| compound | space group | system | functional | result |
|---|---|---|---|---|
| Li4OBr2 | I4/mmm | - | LDA | mean electron mass 0.42 electron masses |
| Mg2Zn5O7 | Imm2 | Imm2 order with 48% unlike pairs | MACE-MPA-0 (machine-learned potential) | energy of formation -1.91 eV per atom |
| Cu3AgZn2Si2Te8 | C2 | -0.5% biaxial strain in the (010) plane | HSE | onset of strong absorption (10 per μm) 1.896 eV; reflectance at 589 nm 31.97 %; refractive index at 589 nm 3.436; extinction coefficient at 589 nm 0.724; refractive index at 193 nm 1.993; extinction coefficient at 193 nm 2.279 |
| Co3Cu2In | C2/m | - | GGA-PBEsol | density of states within about 0.2 eV of the Fermi level 1.372 states/eV per atom; spin polarisation near the Fermi level -78.79 %; largest spin moment on one atom 1.522 μB |